DFT results

## sapphire (aluminium oxide), complex of H at an interstitial site and Ga incorporated on the Al sublattice (H_i–Ga_Al), charge state 0, total spin 1/2, approximate point group C3
HSE06 results
remark: this charge is never the stable one
net spin on all the Al atoms: 0.01 electrons
net spin on all the Ga atoms: 0.01 electrons
net spin on all the H atoms: 0.64 electrons
net spin on all the O atoms: 0.35 electrons

## wurtzite aluminum nitride, complex of Ti incorporated on the Al sublattice and Be incorporated on the Al sublattice (Ti_Al–Be_Al), spin-1/2 center with charge +1, near-Cs symmetry
DD-PBE0 on HSE06 geometries results
net spin on all the Al atoms: 0.01 electrons
net spin on all the Be atoms: 0.01 electrons
net spin on all the N atoms: 0.98 electrons
net spin on all the Ti atoms: 0.00 electrons